First-principles data

[HSE06] Lu3ScSb4 (space group Pm-3m), -1.5% uniaxial strain along [111]: theoretical bandgap energy = 0.00 eV